Simulation summary

| formula | space group | method | density of states within about 0.2 eV of the Fermi level [states/eV per atom] | spin polarisation near the Fermi level [%] | largest spin moment on one atom [μB] |
|---|---|---|---|---|---|
| orthorhombic intermetallic Mn2PtNi5 | Pmmm | SCAN | 0.500 | -3.93 | 3.634 |